Relaxed structures from a DFT study of a free-standing (111) film of 6 cation layers cut from polar orthorhombic (Pca21) HfO2; polar axis c, with 1 × (OH⁻ added on the positive face and H⁺ added on the negative face), doped with 2 Al for Hf and 1 O vacancy per 45 Å² cell

They can include metastable forms, forms that only their symmetry keeps from distorting, and reference structures, such as a clean host or a free molecule. Many lattices were held, and may come from another functional. Learned potentials proposed many of the starting structures, and made any amorphous part.

A film (2 Al, 2 H, 22 Hf and 48 O atoms), relaxed in r2SCAN+rVV10:
74
Lattice="7.1084 0 0 3.5377 6.319 0 0 0 32.3" pbc="T T F"
H 5.699 5.234 7.023
O 5.699 4.484 7.628
O 0.788 0.275 8.094
O 8.723 5.607 8.112
O 3.677 2.473 8.281
Hf 3.635 4.796 8.764
Hf 5.267 1.214 9.032
Hf 1.871 1.656 9.039
O 6.907 2.506 9.034
Hf 7.184 4.554 9.14
O 3.383 0.246 9.661
O 9.097 3.657 9.811
O 5.07 4.577 10.119
O 9.911 6.264 10.273
O 4.665 1.973 10.945
O 1.624 1.347 11.043
O 7.254 4.546 11.323
Hf 3.505 0.391 11.797
Hf 5.375 3.622 11.912
Hf 8.822 3.288 11.968
Hf 7.177 0.161 12.095
O 3.381 4.393 12.229
O 6.968 2.222 12.593
O 5.494 5.67 12.782
O 5.176 0.12 12.898
O 2.885 1.93 13.137
O 8.183 3.975 13.913
O 5.181 3.34 13.998
O 0.145 0.232 14.324
Hf 7.035 2.393 14.723
Hf 8.931 5.618 14.835
Hf 5.255 5.269 14.929
Hf 3.601 2.175 15.016
O 3.402 0.073 15.066
O 3.392 4.219 15.537
O 5.463 1.355 15.694
O 1.62 2.107 15.82
O 6.419 3.933 16.103
O 8.71 5.349 16.92
O 4.653 5.96 16.872
O 3.677 2.222 17.258
Hf 3.472 4.374 17.656
Hf 5.247 0.952 17.825
Hf 1.807 1.325 17.78
O 6.939 2.061 17.965
Hf 7.127 4.166 17.988
O 6.929 6.226 18.49
O 8.999 3.387 18.642
O 5.142 4.078 18.798
O 9.99 5.934 18.978
O 4.721 1.625 19.808
O 1.604 1.118 19.883
O 7.183 4.158 20.227
Hf 3.48 0.106 20.573
Hf 5.344 3.294 20.791
Hf 3.502 6.163 20.828
Hf 1.69 2.972 20.898
O 3.394 4.038 20.945
O 5.372 5.453 21.436
O 6.879 1.812 21.52
O 8.696 5.95 21.601
O 2.995 1.586 22.014
O 8.16 3.6 22.773
O 5.422 3.422 22.999
Al 5.202 5.14 23.201
O 3.643 6.047 23.256
Hf 6.952 1.97 23.536
Hf 8.724 5.373 23.663
Al 3.207 1.288 23.772
O 6.659 5.803 23.892
O 5.031 1.132 24.146
O 1.627 1.729 24.47
O 9.326 4.364 25.217
H 2.071 3.404 25.277

A film (2 Al, 2 H, 22 Hf and 48 O atoms), relaxed in r2SCAN+rVV10:
74
Lattice="7.1084 0 0 3.5377 6.319 0 0 0 31.8" pbc="T T F"
H 5.665 5.288 7.019
O 5.666 4.538 7.624
O 0.754 0.329 8.091
O 8.69 5.66 8.107
O 3.645 2.527 8.278
Hf 3.602 4.849 8.76
Hf 5.235 1.268 9.027
Hf 1.839 1.709 9.034
O 6.873 2.56 9.03
Hf 7.152 4.608 9.136
O 3.35 0.3 9.656
O 9.064 3.71 9.806
O 5.037 4.632 10.115
O 9.877 6.318 10.269
O 4.631 2.027 10.941
O 1.592 1.4 11.039
O 7.222 4.6 11.319
Hf 3.472 0.446 11.794
Hf 5.342 3.676 11.907
Hf 8.79 3.34 11.965
Hf 7.144 0.214 12.09
O 3.348 4.447 12.224
O 6.934 2.275 12.587
O 5.461 5.723 12.779
O 5.143 0.173 12.894
O 2.85 1.983 13.137
O 8.152 4.027 13.908
O 5.144 3.392 13.993
O 7.22 0.285 14.318
Hf 7.002 2.445 14.715
Hf 8.897 5.673 14.83
Hf 5.217 5.323 14.925
Hf 3.569 2.231 15.021
O 3.368 0.126 15.066
O 3.357 4.275 15.542
O 5.433 1.407 15.691
O 1.584 2.159 15.821
O 6.387 3.985 16.085
O 8.681 5.405 16.92
O 4.611 6.018 16.872
O 3.649 2.276 17.257
Hf 3.432 4.443 17.67
Hf 5.229 1.002 17.829
Hf 1.779 1.379 17.781
O 6.91 2.118 17.966
Hf 7.106 4.223 17.958
O 6.888 6.278 18.476
O 8.962 3.428 18.626
O 5.119 4.124 18.77
O 9.947 5.992 19.023
O 4.667 1.68 19.785
O 1.575 1.168 19.908
O 7.157 4.231 20.165
Hf 3.476 0.149 20.547
Hf 5.3 3.355 20.725
Hf 8.713 3.047 20.867
O 3.354 4.079 20.897
Hf 3.515 6.231 20.915
O 5.43 5.481 21.436
O 6.779 1.887 21.523
O 8.658 5.98 21.642
O 2.991 1.72 21.972
O 7.968 3.673 22.73
O 5.282 3.429 23.033
O 3.671 5.891 23.106
Al 5.3 5.204 23.218
Al 6.726 2.269 23.327
Hf 8.858 5.318 23.61
Hf 3.39 1.967 23.866
O 6.688 6.001 23.995
O 5.33 1.174 24.112
O 1.08 1.732 24.353
O 2.849 3.791 24.484
H 0.845 0.902 24.781

A film (2 Al, 2 H, 22 Hf and 48 O atoms), relaxed in r2SCAN+rVV10:
74
Lattice="7.1084 0 0 3.5377 6.319 0 0 0 32.6" pbc="T T F"
H 5.601 5.151 7.008
O 5.6 4.403 7.616
O 0.687 0.195 8.082
O 8.628 5.522 8.096
O 3.583 2.392 8.267
Hf 3.539 4.711 8.75
Hf 5.174 1.131 9.015
Hf 1.776 1.574 9.023
O 6.811 2.426 9.02
Hf 7.09 4.472 9.125
O 3.288 0.164 9.642
O 9.003 3.573 9.796
O 4.973 4.5 10.106
O 9.81 6.181 10.259
O 4.568 1.892 10.928
O 1.529 1.263 11.026
O 7.161 4.465 11.306
Hf 3.41 0.31 11.779
Hf 5.281 3.54 11.895
Hf 8.729 3.204 11.953
Hf 7.084 0.077 12.077
O 3.286 4.311 12.215
O 6.872 2.139 12.572
O 5.402 5.585 12.767
O 5.081 0.039 12.882
O 2.787 1.845 13.122
O 8.086 3.893 13.893
O 5.087 3.254 13.982
O 7.162 0.15 14.299
Hf 6.941 2.307 14.701
Hf 8.838 5.538 14.813
Hf 5.16 5.186 14.91
Hf 3.514 2.093 15.002
O 6.845 6.309 15.055
O 3.294 4.138 15.515
O 5.375 1.266 15.676
O 1.523 2.023 15.804
O 6.331 3.849 16.079
O 4.533 5.885 16.844
O 8.62 5.257 16.905
O 3.588 2.143 17.223
Hf 3.365 4.303 17.637
Hf 5.158 0.863 17.823
Hf 1.724 1.236 17.75
Hf 7.062 4.082 17.95
O 6.848 1.978 17.967
O 6.81 6.125 18.442
O 8.913 3.274 18.621
O 5.063 4.004 18.737
O 9.883 5.853 18.997
O 4.534 1.536 19.737
O 1.532 0.997 19.884
O 7.139 4.134 20.206
Hf 6.914 6.314 20.545
Hf 5.23 3.243 20.666
Hf 8.67 2.844 20.872
Hf 3.481 6.121 20.866
O 3.253 3.962 20.952
O 6.665 1.828 21.266
O 5.292 5.299 21.433
O 8.608 5.814 21.669
O 2.985 1.512 21.931
O 5.314 3.247 22.885
O 0.345 0.243 23.032
O 8.181 3.137 22.96
Al 6.669 1.916 23.11
Al 4.983 5.085 23.309
Hf 8.589 5.337 23.583
Hf 3.488 2.3 23.705
O 6.641 5.416 23.942
O 5.199 1.063 24.013
O 3.337 4.326 24.051
O 2.559 1.693 25.311
H 2.571 0.775 25.592

A film (2 Al, 2 H, 22 Hf and 48 O atoms), relaxed in r2SCAN+rVV10:
74
Lattice="7.1084 0 0 3.5377 6.319 0 0 0 32.5" pbc="T T F"
H 5.65 5.076 7.006
O 5.653 4.321 7.605
O 0.748 0.106 8.053
O 8.692 5.428 8.076
O 3.645 2.315 8.237
Hf 3.61 4.62 8.729
Hf 5.25 1.043 8.969
Hf 1.835 1.491 8.986
O 6.887 2.342 8.958
Hf 7.145 4.386 9.114
O 3.35 0.089 9.6
O 1.961 3.493 9.777
O 5.03 4.409 10.105
O 9.882 6.097 10.228
O 4.683 1.802 10.873
O 1.578 1.178 10.996
O 7.186 4.364 11.287
Hf 3.462 0.253 11.731
Hf 8.808 3.114 11.902
Hf 5.325 3.439 11.902
Hf 7.086 0.016 12.063
O 3.381 4.255 12.211
O 6.915 2.052 12.538
O 5.468 5.596 12.849
O 8.62 6.171 12.817
O 3.011 1.834 13.018
O 8.229 3.724 13.802
O 5.204 3.196 14.062
O 7.032 0.148 14.339
Al 3.456 2.28 14.71
Hf 7.06 2.298 14.698
Hf 8.77 5.418 14.804
Hf 4.998 5.125 14.871
O 4.517 1.001 15.393
O 1.857 1.694 15.402
O 3.301 4.029 15.375
O 6.832 4.506 15.739
O 6.764 1.933 16.71
O 4.659 5.773 16.748
O 8.931 5.489 16.831
O 3.408 2.355 17.415
Hf 5.065 1.101 17.533
Hf 1.565 1.363 17.459
Al 7.011 4.491 17.587
Hf 3.361 4.406 17.717
O 8.389 3.45 18.228
O 6.91 6.2 18.215
O 5.436 3.853 18.278
O 6.672 0.098 18.653
O 1.685 1.273 19.593
O 4.764 1.624 19.597
O 3.344 4.171 19.968
O 7.143 4.46 20.174
Hf 3.418 0.22 20.312
Hf 5.36 3.44 20.338
Hf 8.697 3.166 20.489
Hf 7.078 0.148 20.569
O 6.926 2.09 21.148
O 5.216 5.53 21.205
O 8.751 6.098 21.371
O 2.927 1.874 21.651
O 5.136 3.294 22.456
O 8.244 3.766 22.515
O 7.196 0.163 22.888
Hf 5.105 5.104 23.317
Hf 8.848 5.581 23.312
Hf 7.002 2.241 23.358
O 6.832 6.161 23.498
Hf 3.394 2.132 23.557
O 5.237 1.267 24.097
O 3.296 4.252 24.076
O 1.575 1.869 24.365
O 6.255 3.796 24.666
H 6.675 4.035 25.494

A film (2 Al, 2 H, 22 Hf and 48 O atoms), relaxed in r2SCAN+rVV10:
74
Lattice="7.1084 0 0 3.5377 6.319 0 0 0 32.5" pbc="T T F"
H 5.695 5.28 6.989
O 5.694 4.535 7.6
O 0.78 0.326 8.064
O 8.719 5.657 8.083
O 3.674 2.526 8.252
Hf 3.631 4.846 8.735
Hf 5.263 1.265 9
Hf 1.866 1.705 9.006
O 6.902 2.558 9.003
Hf 7.18 4.605 9.112
O 3.38 0.298 9.626
O 9.091 3.706 9.776
O 5.069 4.638 10.09
O 9.902 6.318 10.245
O 4.654 2.028 10.914
O 1.619 1.392 11.01
O 7.251 4.598 11.3
Hf 3.501 0.442 11.764
Hf 8.826 3.329 11.926
Hf 5.364 3.674 11.884
Hf 7.163 0.207 12.069
O 3.379 4.445 12.178
O 6.959 2.278 12.551
O 5.492 5.733 12.774
O 5.164 0.166 12.864
O 2.884 1.976 13.114
O 8.256 3.992 13.875
O 5.148 3.399 13.96
O 7.201 0.261 14.301
Hf 6.993 2.454 14.667
Hf 8.92 5.644 14.802
Hf 5.271 5.353 14.913
Hf 3.521 2.25 15.018
O 3.449 0.146 15.056
O 3.48 4.283 15.584
O 1.538 2.069 15.744
O 5.443 1.469 15.769
O 6.502 4.016 15.979
O 8.719 5.279 16.856
O 4.769 6.097 16.885
O 3.383 2.23 17.317
Al 1.691 1.489 17.55
Al 7.048 4.344 17.633
Hf 3.563 4.592 17.646
Hf 4.91 0.886 17.723
O 8.062 3.017 18.282
O 5.38 3.843 18.341
O 7.027 5.978 18.415
O 6.552 0.041 18.639
O 1.693 1.066 19.487
O 4.666 1.544 19.672
O 3.244 4.094 19.905
O 7.102 4.303 20.289
Hf 3.349 0.061 20.433
Hf 8.643 2.972 20.407
Hf 5.299 3.34 20.365
Hf 7.023 0.013 20.569
O 6.899 1.938 21.157
O 5.13 5.392 21.22
O 8.727 5.986 21.398
O 2.817 1.766 21.643
O 5.065 3.161 22.448
O 8.213 3.623 22.571
O 0.03 0.017 22.91
Hf 5.054 4.965 23.337
Hf 8.796 5.437 23.335
Hf 6.974 2.11 23.359
O 6.791 6.033 23.367
Hf 3.324 2.008 23.551
O 5.175 1.163 24.132
O 3.28 4.102 24.129
O 1.537 1.669 24.371
O 6.299 3.728 24.684
H 5.944 3.388 25.511

A film (2 Al, 2 H, 22 Hf and 48 O atoms), relaxed in r2SCAN+rVV10:
74
Lattice="7.1084 0 0 3.5377 6.319 0 0 0 32.6" pbc="T T F"
H 5.682 5.273 7.019
O 5.68 4.528 7.63
O 0.766 0.32 8.094
O 8.707 5.649 8.112
O 3.662 2.518 8.281
Hf 3.62 4.839 8.765
Hf 5.252 1.257 9.029
Hf 1.855 1.698 9.035
O 6.89 2.551 9.033
Hf 7.168 4.598 9.142
O 3.368 0.291 9.655
O 9.08 3.699 9.805
O 5.057 4.632 10.12
O 9.889 6.311 10.276
O 4.643 2.022 10.943
O 1.608 1.384 11.04
O 7.24 4.59 11.329
Hf 3.49 0.435 11.793
Hf 5.353 3.667 11.913
Hf 8.816 3.322 11.955
Hf 7.153 0.2 12.099
O 3.368 4.438 12.208
O 6.949 2.271 12.581
O 5.482 5.726 12.804
O 5.153 0.159 12.894
O 2.874 1.969 13.143
O 8.246 3.985 13.905
O 5.139 3.392 13.99
O 7.192 0.253 14.33
Hf 6.985 2.448 14.697
Hf 8.911 5.637 14.832
Hf 5.262 5.346 14.944
Hf 3.512 2.243 15.046
O 3.44 0.139 15.088
O 3.471 4.276 15.614
O 5.434 1.462 15.797
O 1.53 2.06 15.772
O 6.492 4.008 16.011
O 8.713 5.272 16.886
O 4.755 6.091 16.916
O 3.375 2.226 17.345
Al 1.685 1.481 17.578
Al 7.04 4.335 17.667
Hf 3.552 4.583 17.678
Hf 4.904 0.881 17.75
O 8.058 3.008 18.311
O 5.371 3.837 18.376
O 7.012 5.978 18.433
O 6.538 0.029 18.675
O 1.68 1.056 19.524
O 4.646 1.545 19.695
O 3.241 4.088 19.948
O 7.1 4.299 20.301
Hf 8.637 2.965 20.447
Hf 5.297 3.331 20.399
Hf 3.344 0.055 20.45
Hf 7.03 0.003 20.601
O 6.881 1.932 21.177
O 5.137 5.378 21.259
O 8.719 5.986 21.416
O 2.816 1.749 21.684
O 5.072 3.152 22.501
O 8.204 3.613 22.573
O 0.037 0.017 22.928
Hf 8.792 5.431 23.344
Hf 6.962 2.099 23.39
Hf 5.044 4.958 23.377
O 6.774 6.028 23.447
Hf 3.324 1.999 23.591
O 5.17 1.128 24.133
O 3.248 4.109 24.14
O 1.523 1.698 24.418
O 6.231 3.671 24.702
H 6.58 3.829 25.581

A film (2 Al, 2 H, 22 Hf and 48 O atoms), relaxed in r2SCAN+rVV10:
74
Lattice="7.1084 0 0 3.5377 6.319 0 0 0 32.5" pbc="T T F"
H 5.641 5.109 6.981
O 5.638 4.367 7.595
O 0.712 0.156 8.08
O 8.666 5.482 8.079
O 3.621 2.352 8.255
Hf 3.572 4.666 8.734
Hf 5.215 1.087 8.998
Hf 1.811 1.534 9.017
O 6.846 2.387 9.007
Hf 7.126 4.433 9.109
O 3.325 0.126 9.627
O 9.037 3.535 9.778
O 5.017 4.451 10.08
O 9.836 6.141 10.259
O 4.608 1.85 10.913
O 1.564 1.225 11.019
O 7.197 4.431 11.292
Hf 3.453 0.273 11.765
Hf 8.765 3.17 11.947
Hf 5.313 3.502 11.867
Hf 7.1 0.043 12.082
O 3.331 4.27 12.185
O 6.903 2.107 12.56
O 5.432 5.555 12.747
O 5.105 0.012 12.906
O 2.835 1.808 13.106
O 8.138 3.858 13.871
O 5.118 3.204 13.973
O 0.057 0.1 14.309
Hf 6.957 2.289 14.691
Hf 5.213 5.128 14.856
Hf 8.853 5.506 14.866
Hf 3.541 2.042 14.987
O 6.887 6.282 15.042
O 3.264 4.067 15.442
O 5.391 1.304 15.785
O 1.532 1.897 15.765
O 6.521 3.868 16.019
O 4.649 5.713 16.754
O 8.749 5.382 17.024
O 3.569 2.157 17.287
Hf 3.438 4.253 17.531
Al 4.949 0.853 17.678
Hf 1.649 1.172 17.667
Al 6.981 4.389 17.671
O 6.784 0.719 18.317
O 8.23 3.206 18.308
O 6.773 6.149 18.263
O 5.357 3.813 18.426
O 4.813 1.352 19.581
O 3.134 4.402 19.566
O 1.731 1.324 19.864
Hf 6.848 0.301 20.286
O 6.948 4.457 20.276
Hf 3.366 0.156 20.444
Hf 5.11 3.44 20.396
Hf 8.656 3.374 20.433
O 4.826 5.481 21.133
O 6.734 2.151 21.155
O 8.829 5.71 21.227
O 3.376 2.602 21.423
O 3.269 0.124 22.52
O 8.341 3.607 22.604
O 5.399 3.622 22.782
O 6.932 0.282 22.85
Hf 6.889 2.26 23.238
Hf 5.083 5.576 23.239
Hf 8.674 5.606 23.267
Hf 3.33 2.481 23.416
O 5.005 1.387 24.035
O 1.645 1.492 24.089
O 3.255 4.43 24.08
O 6.933 4.954 24.575
H 6.958 5.133 25.519

A film (2 Al, 2 H, 22 Hf and 48 O atoms), relaxed in r2SCAN+rVV10:
74
Lattice="7.1084 0 0 3.5377 6.319 0 0 0 32.8" pbc="T T F"
H 8.447 5.372 7.01
O 8.56 4.8 7.775
O 4.301 6.215 8.095
O 4.004 2.831 8.261
Hf 3.407 4.59 8.855
O 6.562 2.407 9.158
Al 7.669 1.032 9.392
Al 4.797 1.75 9.367
Hf 7.159 4.483 9.353
O 3.812 0.197 9.641
O 8.946 3.732 9.982
O 5.143 4.565 10.082
O 6.438 0.021 10.26
O 1.517 1.261 10.937
O 4.397 2.142 11.074
O 7.179 4.565 11.457
Hf 3.406 0.404 11.744
Hf 8.766 3.229 11.99
Hf 5.298 3.701 11.99
Hf 7.071 0.17 12.173
O 3.283 4.429 12.266
O 6.871 2.237 12.603
O 5.394 5.703 12.827
O 5.053 0.157 12.913
O 2.735 1.902 13.175
O 5.072 3.351 14.044
O 8.096 3.973 13.955
O 7.137 0.245 14.371
Hf 6.931 2.408 14.757
Hf 8.805 5.632 14.86
Hf 5.14 5.284 14.981
O 3.29 0.083 15.125
Hf 3.486 2.184 15.052
O 3.282 4.23 15.579
O 5.353 1.372 15.734
O 1.503 2.111 15.865
O 6.32 3.945 16.131
O 4.53 5.974 16.91
O 8.607 5.358 16.958
O 3.567 2.238 17.29
Hf 3.351 4.398 17.704
Hf 1.708 1.327 17.815
Hf 5.139 0.959 17.879
O 6.829 2.078 18.034
Hf 7.033 4.188 18.007
O 6.816 6.234 18.515
O 8.889 3.371 18.682
O 5.041 4.101 18.801
O 9.862 5.953 19.057
O 4.542 1.635 19.838
O 1.514 1.061 19.922
O 7.099 4.241 20.233
Hf 3.35 0.088 20.626
Hf 5.247 3.298 20.753
Hf 8.658 2.983 20.882
Hf 10.578 6.211 20.921
O 3.258 4.081 20.972
O 6.805 1.904 21.47
O 5.311 5.378 21.6
O 8.593 6.052 21.707
O 2.797 1.631 22.021
O 5.047 3.092 22.838
O 8.025 3.655 22.799
O 3.545 6.28 23.169
Hf 8.752 5.403 23.626
Hf 6.883 2.05 23.67
Hf 5.029 4.919 23.68
Hf 3.317 1.924 23.918
O 6.742 5.982 23.978
O 5.176 1.061 24.442
O 3.176 4.068 24.39
O 1.472 1.729 24.666
O 6.131 3.584 25.025
H 6.63 3.877 25.79

A film (2 Al, 2 H, 22 Hf and 48 O atoms), relaxed in r2SCAN+rVV10:
74
Lattice="7.1084 0 0 3.5377 6.319 0 0 0 32.6" pbc="T T F"
H 0.907 0.424 6.99
O 8.619 4.872 7.71
O 0.886 0.066 7.88
O 3.933 2.821 8.07
Hf 3.261 4.546 8.659
O 6.571 2.437 8.941
Hf 7.255 4.536 9.12
Al 4.796 1.79 9.173
Al 7.69 1.12 9.294
O 3.823 0.251 9.493
O 5.141 4.627 9.832
O 8.996 3.698 9.881
O 6.507 0.023 10.038
O 1.531 1.302 10.797
O 4.445 2.174 10.893
O 7.204 4.614 11.269
Hf 3.433 0.44 11.567
Hf 5.317 3.774 11.755
Hf 8.773 3.272 11.874
Hf 7.087 0.203 12.007
O 3.304 4.476 12.098
O 6.889 2.278 12.43
O 5.412 5.753 12.647
O 5.081 0.189 12.733
O 2.763 1.943 13.009
O 5.095 3.398 13.847
O 8.106 4.023 13.796
O 7.158 0.289 14.194
Hf 6.938 2.452 14.58
Hf 8.827 5.681 14.692
Hf 5.163 5.32 14.796
O 3.311 0.126 14.949
Hf 3.511 2.232 14.878
O 3.302 4.274 15.4
O 5.372 1.413 15.558
O 1.52 2.158 15.686
O 6.328 3.985 15.957
O 4.547 6.016 16.73
O 8.626 5.399 16.782
O 3.588 2.281 17.112
Hf 3.372 4.441 17.527
Hf 1.726 1.369 17.631
Hf 5.158 1.002 17.706
Hf 7.052 4.23 17.829
O 6.848 2.12 17.858
O 6.835 6.276 18.336
O 8.908 3.413 18.503
O 5.061 4.145 18.624
O 9.88 5.994 18.879
O 1.533 1.101 19.741
O 4.561 1.677 19.66
O 7.119 4.283 20.054
Hf 3.369 0.129 20.447
Hf 5.267 3.34 20.575
Hf 8.679 3.024 20.702
Hf 10.599 6.252 20.742
O 3.278 4.122 20.793
O 6.826 1.946 21.29
O 5.332 5.418 21.421
O 8.613 6.095 21.527
O 2.816 1.672 21.841
O 8.044 3.697 22.619
O 5.067 3.133 22.659
O 0.028 0.004 22.99
Hf 8.772 5.445 23.446
Hf 6.904 2.092 23.49
Hf 5.049 4.961 23.5
Hf 3.337 1.965 23.737
O 6.763 6.025 23.798
O 3.196 4.11 24.208
O 5.197 1.103 24.263
O 1.492 1.771 24.486
O 6.152 3.627 24.843
H 6.65 3.917 25.61

A film (2 Al, 2 H, 22 Hf and 48 O atoms), relaxed in r2SCAN+rVV10:
74
Lattice="7.1084 0 0 3.5377 6.319 0 0 0 32.1" pbc="T T F"
H 3.425 2.215 7.015
O 8.628 4.878 7.199
O 4.333 6.315 7.428
O 4.01 2.714 7.598
Hf 3.311 4.742 8.123
O 6.595 2.499 8.432
Hf 7.264 4.535 8.599
Al 7.705 1.136 8.704
Al 4.959 1.617 8.799
O 3.734 0.249 8.981
O 9.018 3.771 9.378
O 5.054 4.572 9.352
O 6.322 0.205 9.488
O 1.467 1.304 10.271
O 4.424 2.151 10.413
O 7.147 4.623 10.756
Hf 3.361 0.446 11.061
Hf 8.723 3.297 11.341
Hf 5.262 3.781 11.252
Hf 7.026 0.236 11.496
O 3.246 4.515 11.58
O 6.839 2.299 11.92
O 5.352 5.769 12.136
O 5.022 0.201 12.222
O 2.706 1.966 12.488
O 5.034 3.414 13.341
O 8.05 4.043 13.28
O 7.103 0.314 13.663
Hf 6.886 2.475 14.065
Hf 8.772 5.698 14.173
Hf 5.105 5.34 14.282
O 3.254 0.145 14.432
Hf 3.455 2.249 14.359
O 3.244 4.295 14.881
O 5.32 1.429 15.041
O 1.465 2.177 15.17
O 6.27 4.006 15.442
O 4.484 6.039 16.209
O 8.568 5.415 16.266
O 3.533 2.301 16.592
Hf 3.315 4.459 17.008
Hf 1.671 1.387 17.113
Hf 5.102 1.019 17.186
O 6.791 2.139 17.341
Hf 6.997 4.248 17.312
O 6.777 6.294 17.814
O 8.854 3.429 17.986
O 5.004 4.166 18.105
O 9.821 6.011 18.361
O 4.502 1.696 19.139
O 1.476 1.117 19.221
O 7.063 4.301 19.533
Hf 3.313 0.146 19.926
Hf 5.211 3.357 20.054
Hf 8.623 3.04 20.182
Hf 10.543 6.269 20.222
O 3.222 4.139 20.276
O 6.769 1.962 20.769
O 5.276 5.434 20.901
O 8.556 6.112 21.007
O 2.759 1.687 21.321
O 5.011 3.147 22.137
O 7.985 3.714 22.097
O 7.08 0.019 22.469
Hf 8.715 5.461 22.924
Hf 6.847 2.107 22.969
Hf 4.992 4.976 22.978
Hf 3.281 1.98 23.216
O 6.706 6.039 23.279
O 5.14 1.118 23.741
O 3.139 4.125 23.685
O 1.435 1.787 23.965
O 6.093 3.641 24.322
H 6.595 3.936 25.085
